According to HISS, an O-vacancy–2H complex near the interface of an orthorhombic HfO2(100) layer on amorphous SiO2 (0.7 Å beyond interface 1, inside orthorhombic HfO2) (remark: one site in one model; a metastable level in HSE06; the same calculation in HSE06 missed its lab check) has a transition level above valence band of orthorhombic HfO2 (+2/+1) of 5.75 eV and a transition level above valence band of orthorhombic HfO2 (+1/0) of 4.27 eV.